clean c-TaN(100) substrate, distorted, after SiH2I2 adsorption, molecularly adsorbed at 0.65 per nm² / r2SCAN+rVV10 (remark: the thin slab distorts; the surface is metastable, as it has a lower form; at best metastable, as a reacted form is lower in r2SCAN+rVV10) / adsorbate charge state from Bader charge analysis (net charge, electron gain negative) 0.16 e / ΔWF on adsorption 0.29 eV
atomic C adsorbed on Ni-terminated δ-Ni2Si(100) (axes b < a < c) / rev-vdW-DF2 / sum of net atomic Bader charges over the adsorbate -1.01 e / ΔΦ upon adsorption (1 adsorbate per 1.05 nm²) 0.18 eV / highest harmonic vibrational frequency of the adsorbate 713 cm⁻¹
CH3CHCH adsorbate on Ru(0001) / rev-vdW-DF2 / sum of net atomic Bader charges over the adsorbate -0.41 e / ΔΦ upon adsorption (1 adsorbate per 1.02 nm²) -0.51 eV / highest harmonic vibrational frequency of the adsorbate 3006 cm⁻¹
PH3/TiN(100) adsorption system with a bare substrate, molecularly adsorbed at 0.86 per nm² / r2SCAN+rVV10 (remark: the program warned about an electronic state) / adsorbate charge state from Bader charge analysis (net charge, electron gain negative) -0.01 e / ΔWF on adsorption -0.31 eV
aniline adsorbed on bare bixbyite Y2O3(111), molecularly adsorbed at 0.52 per nm² / r2SCAN+rVV10 / adsorbate charge state from Bader charge analysis (net charge, electron gain negative) 0.00 e / adsorption-induced vacuum level shift -0.35 eV
PhSH adsorbed on amorphous Al2O3 with 7.2 OH per nm², coverage 0.90 per nm², intact / r2SCAN+rVV10 (remark: one small patch, and a learned potential made the glass; the surface is metastable, as it has a lower form) / adsorbate charge state from Bader charge analysis (net charge, electron gain negative) 0.05 e / adsorption-induced vacuum level shift -0.41 eV
Co(CH3CH(CH2)NC(CH3)NCH(CH3)CH3) adsorbed on Co/Si-terminated CoSi(100) / rev-vdW-DF2 / sum of net atomic Bader charges over the adsorbate -0.91 e / ΔΦ upon adsorption (1 adsorbate per 1.56 nm²) -0.84 eV / highest harmonic vibrational frequency of the adsorbate 3036 cm⁻¹
1,3-butadiene adsorbed on bare Cu(111), coverage 1.14 per nm², intact / r2SCAN+rVV10 / adsorbate charge state from Bader charge analysis (net charge, electron gain negative) -0.21 e / ΔWF on adsorption -0.94 eV
CH3CH2CH2CH adsorbed on Rh(111) / rev-vdW-DF2 (remark: some starts fell apart, so it may be short-lived) / sum of net atomic Bader charges over the adsorbate -0.18 e / ΔΦ upon adsorption (1 adsorbate per 1.01 nm²) -0.62 eV / highest harmonic vibrational frequency of the adsorbate 3008 cm⁻¹
atomic hydrogen on the silicon-terminated (112) face of tetragonal MoSi2 precovered with molybdenum at 19.4 atoms/nm², slab area 1.24 × 10⁻¹⁴ cm² per cell / rev-vdW-DF2 (remark: an adsorbed state may be short-lived) / sum of net atomic Bader charges over the adsorbate -0.48 e / adsorption-induced work function shift Δφ 0.00 eV / highest harmonic vibrational frequency of the adsorbate 1066 cm⁻¹
SiI3 adsorbate on Mo(110) / rev-vdW-DF2 (remark: some starts fell apart, so it may be short-lived) / sum of net atomic Bader charges over the adsorbate -0.72 e / ΔΦ upon adsorption (1 adsorbate per 1.12 nm²) -0.63 eV / highest harmonic vibrational frequency of the adsorbate 242 cm⁻¹
SeEt2 adsorbed on α-cristobalite SiO2(101) with 4.9 single silanols per nm², coverage 0.61 per nm², intact / r2SCAN+rVV10 / adsorbate charge state from Bader charge analysis (net charge, electron gain negative) 0.09 e / adsorption-induced vacuum level shift -0.15 eV
O3 adsorbed on bare NiAl(110), coverage 1.08 per nm², intact / r2SCAN+rVV10 (remark: a lower site may have been missed; at best metastable, as a reacted form is lower in r2SCAN+rVV10) / adsorbate charge state from Bader charge analysis (net charge, electron gain negative) -1.70 e / ΔWF on adsorption 0.24 eV
SiF2N(CH3)2 adsorbed on Si-terminated NiSi2(111) / rev-vdW-DF2 / sum of net atomic Bader charges over the adsorbate -0.46 e / ΔΦ upon adsorption (1 adsorbate per 1.15 nm²) -0.46 eV / highest harmonic vibrational frequency of the adsorbate 3052 cm⁻¹
cyclo[CH(SiH2)CHCHCHCH] adsorbed on Si-terminated C54-TiSi2(111) / rev-vdW-DF2 / sum of net atomic Bader charges over the adsorbate -0.10 e / ΔΦ upon adsorption (1 adsorbate per 1.36 nm²) -0.37 eV / highest harmonic vibrational frequency of the adsorbate 3134 cm⁻¹
cyclo[C(CH2CH3)(SiI2)CHCHCHCH] adsorbed on Ni/Si-terminated NiSi(010) (axes b < a < c) / rev-vdW-DF2 (remark: some starts fell apart, so it may be short-lived) / sum of net atomic Bader charges over the adsorbate -1.18 e / ΔΦ upon adsorption (1 adsorbate per 1.73 nm²) -0.62 eV / highest harmonic vibrational frequency of the adsorbate 3080 cm⁻¹
PF adsorbate on Co(0001) / rev-vdW-DF2 / sum of net atomic Bader charges over the adsorbate -0.18 e / ΔΦ upon adsorption (1 adsorbate per 0.85 nm²) 0.14 eV / highest harmonic vibrational frequency of the adsorbate 801 cm⁻¹
CH3CH2CH2C on CsCl-type RuSi(110) terminated by both Ru and Si / rev-vdW-DF2 / sum of net atomic Bader charges over the adsorbate -0.95 e / ΔΦ upon adsorption (1 adsorbate per 0.97 nm²) -0.38 eV / highest harmonic vibrational frequency of the adsorbate 3011 cm⁻¹
HfNI2 adsorbate on the Hf/N-terminated HfN(100) facet / rev-vdW-DF2 (remark: the program warned about an electronic state) / sum of net atomic Bader charges over the adsorbate -0.87 e / ΔΦ upon adsorption (1 adsorbate per 1.03 nm²) 0.87 eV / highest harmonic vibrational frequency of the adsorbate 763 cm⁻¹
pyridine adsorbed on bare monoclinic HfO2(-111), molecularly adsorbed at 0.76 per nm² / r2SCAN+rVV10 / adsorbate charge state from Bader charge analysis (net charge, electron gain negative) 0.06 e / adsorption-induced vacuum level shift -1.10 eV
CH2C adsorbate on Ir(111) / rev-vdW-DF2 / sum of net atomic Bader charges over the adsorbate -0.31 e / ΔΦ upon adsorption (1 adsorbate per 1.03 nm²) -0.39 eV / highest harmonic vibrational frequency of the adsorbate 3098 cm⁻¹
Mo((CH3)3CN)2(N(CH3)2)2(NH3) adsorbed on Mo/N-terminated β-Mo2N(001) / rev-vdW-DF2 (remark: the program warned about an electronic state) / sum of net atomic Bader charges over the adsorbate -1.27 e / ΔΦ upon adsorption (1 adsorbate per 1.62 nm²) -1.47 eV / highest harmonic vibrational frequency of the adsorbate 3507 cm⁻¹
SiMe3(NMe2) adsorbed on bare InP(110), molecularly adsorbed at 0.68 per nm² / r2SCAN+rVV10 / adsorbate charge state from Bader charge analysis (net charge, electron gain negative) 0.06 e / adsorption-induced vacuum level shift -0.86 eV
Ti(N(CH3)2)2 adsorbed on Al-terminated γ-TiAl(110) / rev-vdW-DF2 / sum of net atomic Bader charges over the adsorbate -0.52 e / ΔΦ upon adsorption (1 adsorbate per 1.37 nm²) -0.92 eV / highest harmonic vibrational frequency of the adsorbate 2991 cm⁻¹